| compound | case | method | remark | log_10 k(100 °C) for barrier crossing by the adsorbed reactant (k in s⁻¹) | log_10 k(200 °C) for barrier crossing by the adsorbed reactant (k in s⁻¹) | log_10 k(300 °C) for barrier crossing by the adsorbed reactant (k in s⁻¹) | log_10 k(400 °C) for barrier crossing by the adsorbed reactant (k in s⁻¹) |
|---|---|---|---|---|---|---|---|
| (101) face of α-cristobalite (SiO<sub>2</sub>) bearing 4.9 single silanols (≡Si–OH) per square nanometre | reaction O-H* + SiHMe(OEt)2 → O-SiHMe(OEt)* + EtOH (first ligand exchange), 1.63 nm² cell | transition-state theory on HSE06-D3(BJ)//r2SCAN+rVV10 with a CCSD(T) cluster correction | r2SCAN+rVV10 missed its lab check on barriers | -3.5 | 0.0 | 2.2 | 3.8 |